r²SCAN+D3(BJ)-ATM predicts that a neutral Ti_Zr center (site 2 of 2) in ordered Zr₀.₆Ti₀.₄N (space group I4/mmm, no. 139) (50-atom cell, chemical potentials of the pure elements) (remark: doubtful: it includes the strain energy of another functional's geometry) has a formation enthalpy of 0.14 eV.

r²SCAN+rVV10 predicts that a neutral Ge_Mn center in MnGeCl₄ (space group C2/m, no. 12) (36-atom cell, chemical potentials of the pure elements) has a formation enthalpy of 2.39 eV.

HSE06 predicts that the (112̄0) face of Mg₂Pb₃S₃Se₂ (space group R3̄m, no. 166) (4.0 Å slab) has a surface energy of 0.16 J/m2.

HSE06 gives the (001) face of AgAl (space group Fd3̄m, no. 227) (10.0 Å slab) a calculated bandgap energy of 0.00 eV.

r2SCAN gives MnPd3Zn4 (space group P4/mmm) an average volume per atom of 14.1 A^3/atom.

When Sc2S3 (Fddd) is measured, the band gap is 2.8 eV. PBEsol gives Sc₂S₃ (space group Fddd, no. 70) a calculated minimum vertical band gap of 0.840 eV.

PBEsol gives a neutral Oᵢ center in HfPtCuIn (space group F4̄3m, no. 216) (32-atom host supercell) an electronic DOS in a window of about ±0.4 eV centered on the Fermi energy of 0.326 states/eV per atom.

PET-MAD-S 1.6 (machine-learned potential) predicts that Sc₄InBiN₂ (space group P6̄m2, no. 187) has a min. optical phonon freq. at Γ (imag. as negative) of 55.57 cm^-1.

r²SCAN+D4 predicts that the (010) face of ordered CdS₀.₂Te₀.₈ (space group Cm, no. 8) (9.0 Å slab) has an electron affinity (EA) of 3.79 eV.

r2SCAN gives Sc₆C₂Bi₃ (space group I4/mmm, no. 139) a length of lattice vector a of 4.463 Å, a c of 24.10 Å, a density ρ of 6.372 g/cm3, a mean nearest-neighbour distance of 2.426 Å and a minimum interatomic distance of 2.096 Å.

r2SCAN predicts that Cu₄Zn₂Si₂Te₇Se (space group P1, no. 1) has an average volume per atom of 25.9 A^3/atom.

PET-OMat-S (machine-learned potential) predicts that the (100) face of SrCuZn₃ (space group Cmcm, no. 63) (9.0 Å slab) has a surface energy of 0.65 J/m2.

HSE06 gives a Ni_Co center in BaCoGa₄ (space group Pmma, no. 51) (1/4 substitution) an electronic DOS in a window of about ±0.4 eV centered on the Fermi energy of 0.314 states/eV per atom.

r2SCAN predicts that V₅Ru₆Si (space group Cmmm, no. 65) has an electronic DOS in a window of about ±0.4 eV centered on the Fermi energy of 1.006 states/eV per atom.

PET-OMat-S (machine-learned potential) predicts that BaSrAu6Ga4 (space group P6/mmm) has a ΔH_f of -0.49 eV atom⁻¹.

r2SCAN predicts that ZrNiSi₂ (space group Cmcm, no. 63) has a length of lattice vector a of 3.697 Å, a lattice parameter b of 16.46 Å, a c of 3.818 Å, a density ρ of 5.890 g/cm3, a mean nearest-neighbour distance of 2.358 Å and a minimum interatomic distance of 2.176 Å.